compound	space group	system	functional	remark	calculated band gap [eV]	experiment
Na2CdSe2	Ibam	-	DFT-PBEsol	-	1.27	-
TlAl₂TeBr₅	Pm, #6	-	DD-r2SCANH with spin-orbit coupling	-	4.74	-
CsAlTiO₄	F4̄3m, #216	-	DFT-HSE06	-	6.05	-
KCoO₂	I4̄2d, #122	-	DFT-PBE	-	0.00	-
HgAu₂O₂	P4₁2₁2, #92	-	DFT-HSE06	-	0.50	-
Rb2PdH4	P42/mnm	-	DFT-HSE06	-	4.32	-
BaAuSn₃	I4mm, #107	-	DFT-r2SCAN	-	0.00	-
HoNiC₂	Amm2, #38	-	DFT-PBE	4f levels left out	0.00	-
Ti₄Fe₃Co₉	Pm3̄m, #221	-	DFT-r2SCAN	-	0.00	-
RbSr2InBr6	Pmn21	-	r2SCAN+rVV10	-	3.85	-
K₈Ni₂Mo₃O₁₆	C2, #5	-	r2SCAN+U	-	2.04	-
CuIrTeSe₃	P2₁, #4	-	DFT-HSE06	-	0.29	-
PtAuF₆	C2/c, #15	-	DFT-r2SCAN	-	0.80	-
TlLuS₂	P6₃/mmc, #194	-	DFT-HSE06	-	1.79	-
Li₅Ni₂NbO₈	P2/c, #13	-	DFT-r2SCAN	-	0.71	-
HfW₂O₈	P2, #3	-	r2SCANh	-	4.30	-
LuCu₂ScS₄	P3m1, #156	-	HSEsol	-	1.99	-
zinc-blende InP	-	-	DD-r2SCANH with spin-orbit coupling	-	1.46	band gap = 1.35 eV (300 K)
TlF	Pbcm, #57	-	DD-RSH-CAM with spin-orbit coupling	-	5.14	-
Rb₄VO₃Br₂	Cmcm, #63	-	r2SCAN+U	-	1.73	-
BaPb₂F₆	P3, #143	-	PBE0	-	5.87	-
La₄Y₂Pb₂C	I4/mmm, #139	-	r2SCAN+rVV10	-	0.00	-
Ba₂GaO₃Cl	P4/nmm, #129	-	DFT-HSE06	-	3.49	-
BeCN₂	I4̄2d, #122	start: r²SCAN	GW (G0W0 from r2SCAN)	-	7.24	-